transition-state theory on HSE06-D3(BJ)//r²SCAN+rVV10 predicts that the reaction Mo(CO)6 → Mo(CO)5* + CO on dehydrated amorphous SiO2 with 1.4 free OH groups per nm² and strained, exposed Si atoms (1.45 nm² supercell, gas pressure 10 Pa) (remark: r2SCAN+rVV10 missed its lab check on sticking probabilities; one patch of a glass that a learned potential made; the slab has a lower form) has an Arrhenius activation energy for reaction from the adsorbed state (250 °C) of 1.29 eV, a log10(k/s⁻¹) from the adsorbed state at 250 °C of 0.9, a log10(k_rev/s⁻¹) at 250 °C of 8.1 and a log10 of the probability of reaction per gas-surface collision at 250 °C of -9.9. transition-state theory on rev-vdW-DF2//r²SCAN+rVV10 predicts that the reaction N-H* + Hf(NMe2)4 → N-Hf(NMe2)3* + HNMe2 (Hf(NMe2)4 = tetrakis(dimethylamido)hafnium) at a full inhibitor layer of dichlorodimethylsilane (bound by SiMe2Cl2 + H* → SiC2H6Cl* + HCl; 2.6 per nm²) on amorphous Si3N4 with 4.3 NH2 and 4.3 NH per nm² (1.16 nm² cell, gas at 10 Pa) (remark: not checked against measurements; its edge-sharing tetrahedra may be unusually reactive; one patch of a glass that a learned potential made; the slab has a lower form; with estimated vibrations) has an Arrhenius activation energy for reaction from the adsorbed state (250 °C) of 1.86 eV, a log10(k/s⁻¹) from the adsorbed state at 250 °C of -9.4 and a log10 of the probability of reaction per gas-surface collision at 250 °C of -23.3. transition-state theory on optB88-vdW//r²SCAN+rVV10 gives the reaction Ta(NMe2)5 → C10H29N5Ta* + H* (by C-H scission; Ta(NMe2)5 = pentakis(dimethylamido)tantalum) at a full inhibitor layer of acetic acid (bound by AcOH → C2H3O2* + ½ H2; 7.6 per nm²), less one molecule per cell, on Ru (0001), bare (1.57 nm² supercell, gas pressure 10 Pa) (remark: not checked against measurements; with estimated vibrations) an Arrhenius activation energy for reaction from the adsorbed state (250 °C) of 1.85 eV, a log10(k/s⁻¹) from the adsorbed state at 250 °C of -8.3 and a log10 of the probability of reaction per gas-surface collision at 250 °C of -21.2. transition-state theory on ωB97M-V//r²SCAN+rVV10 predicts that the reaction [C4H9O3P]H* + HfI4 → [C4H9O3P]HfI3* + HI at a full inhibitor layer of butylphosphonic acid (bound by BuPO3H2 + OH* → PC4H10O3* + H2O; 3.3 per nm²), less one molecule per cell, on a-HfO2 (6.7 OH/nm²) (1.19 nm² supercell, gas pressure 10 Pa) (remark: not checked against measurements; one patch of a glass that a learned potential made; with estimated vibrations) has an Arrhenius activation energy for reaction from the adsorbed state (250 °C) of 0.97 eV, a log10(k/s⁻¹) from the adsorbed state at 250 °C of 3.7, a log10(k_rev/s⁻¹) at 250 °C of -0.1, a −k_B d ln k_des/d(1/T) of the gaseous product at 250 °C of 0.57 eV, a lg(k_des/s⁻¹) for gaseous product desorption, T = 250 °C of 9.2 and a log10 of the probability of reaction per gas-surface collision at 250 °C of 0.0. transition-state theory on optB88-vdW//r²SCAN+rVV10 gives the reaction MoO2Cl2 → MoO2Cl* + Cl* at a full inhibitor layer of hexamethyldisilazane (bound by SiMe3(NHSiMe3) → Si2C6H18N* + ½ H2; 1.7 per nm²), less one molecule per cell, on clean TiN (100) facet (1.78 nm² supercell, gas pressure 10 Pa) (remark: not checked against measurements; its electronic state is in doubt; with estimated vibrations) an Arrhenius activation energy for reaction from the adsorbed state (400 °C) of 0.81 eV, a log10(k/s⁻¹) from the adsorbed state at 400 °C of 7.2, a log10(k_rev/s⁻¹) at 400 °C of 9.7 and a log10 of the forward rate per site in s⁻¹ at 400 °C, ignoring the reverse reaction of 4.2. transition-state theory on r²SCAN+rVV10 gives the reaction Hf(NMe2)4 → C8H23HfN4* + H* (by C-H scission; Hf(NMe2)4 = tetrakis(dimethylamido)hafnium) at a full inhibitor layer of trimethoxy(propyl)silane (bound by Si(nPr)(OMe)3 → SiC5H13O2* + CH2O* + ½ H2; 2.0 per nm²), less one molecule per cell, on bare W(110) (1.48 nm² cell, gas at 10 Pa) (remark: not checked against measurements; the reference layer relaxed to a lower form; with estimated vibrations) an Arrhenius activation energy for reaction from the adsorbed state (250 °C) of 0.38 eV, a log10 of the attempt frequency for reaction from the adsorbed state in s⁻¹ at 250 °C of 13.1, a log10(k/s⁻¹) from the adsorbed state at 250 °C of 9.4, a log10(k_rev/s⁻¹) at 250 °C of -1.7 and a log10 of the probability of reaction per gas-surface collision at 250 °C of 0.0. transition-state theory on rev-vdW-DF2//r²SCAN+rVV10 gives the reaction [CH2O]* + Mo(NtBu)2(NMe2)2 → NMe2* + [CH2O]Mo(NtBu)2(NMe2)* (Mo(NtBu)2(NMe2)2 = bis(tert-butylimido)bis(dimethylamido)molybdenum) at a full inhibitor layer of trimethoxy(propyl)silane (bound by Si(nPr)(OMe)3 → SiC5H13O2* + CH2O* + ½ H2; 2.0 per nm²), less one molecule per cell, on Mo (110), bare (1.54 nm² supercell, gas pressure 10 Pa) (remark: not checked against measurements; with estimated vibrations) an Arrhenius activation energy for reaction from the adsorbed state (250 °C) of 1.04 eV, a log10(k/s⁻¹) from the adsorbed state at 250 °C of -0.5, a log10(k_rev/s⁻¹) at 250 °C of 3.5 and a log10 of the forward rate per site in s⁻¹ at 250 °C, ignoring the reverse reaction of -7.1. transition-state theory on rev-vdW-DF2//r²SCAN+rVV10 predicts that the reaction [C6H6N]* + MoO2Br2 → Br* + [C6H6N]MoO2Br at a full inhibitor layer of aniline (bound by aniline + OH* → C6H6N* + H2O; 4.5 per nm²) on a-Al2O3 (7.2 OH/nm²) (1.11 nm² supercell, gas pressure 10 Pa) (remark: not checked against measurements; from a constrained structure, not a true saddle; one patch of a glass that a learned potential made; the slab has a lower form; the top may be a constrained point on the way into the layer; with estimated vibrations) has an Arrhenius activation energy for reaction from the adsorbed state (400 °C) of 1.70 eV, a log10(k/s⁻¹) from the adsorbed state at 400 °C of -0.6 and a log10 of the probability of reaction per gas-surface collision at 400 °C of -17.0.